We ran DFT-PBE on HfZr$_4$Ti$_3$Si$_8$ [Pm, No. 6] (-1.5% biaxial strain in the (001) plane) and found that its maximum first-shell Ti–neighbour separation r$_{max}$ is 2.839 Å and its ε$_{zz}$ (z normal to the (001) plane) is 0.789 %.
We ran DFT-PBE on TiV2NbO8 [Cmm2] (+3% shear strain between [001] and [100]) (remark: doubtful) and found that its maximum first-shell Ti–neighbour separation r$_{max}$ is 2.084 Å.
We ran DFT-PBEsol on Ba$_2$SrTi$_3$O$_9$ [Cmmm, No. 65] (at 20 GPa) and found that its maximum first-shell Ti–neighbour separation r$_{max}$ is 1.936 Å and its volumetric strain is -8.601 %.
When TiCuAl$_4$ [Amm2, No. 38] (+0.5% biaxial strain in the (001) plane) is calculated with DFT-PBE, the maximum first-shell Ti–neighbour separation r$_{max}$ is 2.868 Å and the ε$_{zz}$ (z normal to the (001) plane) is -0.424 %.
When Ti$_4$NbN$_5$ [C2/m, No. 12] (+2% biaxial strain in the (010) plane) is calculated with DFT-r2SCAN, the maximum first-shell Ti–neighbour separation r$_{max}$ is 2.189 Å and the ε$_{zz}$ (z normal to the (010) plane) is -1.308 %.
We ran DFT-PBE on HfTiSi$_2$ [Pmc2$_1$, No. 26] (-1% biaxial strain in the (001) plane) and found that its maximum first-shell Ti–neighbour separation r$_{max}$ is 2.825 Å and its ε$_{zz}$ (z normal to the (001) plane) is 0.893 %.
When Hf$_2$Ti$_6$CN$_3$ [C2/m, No. 12] (-1.5% uniaxial strain along [100]) is calculated with DFT-r2SCAN, the maximum first-shell Ti–neighbour separation r$_{max}$ is 2.164 Å and the strain averaged over the two transverse directions is 0.502 %.
We ran DFT-r2SCAN on HfTiSi$_2$O$_8$ [Pmmm, No. 47] and found that its maximum first-shell Ti–neighbour separation r$_{max}$ is 2.017 Å.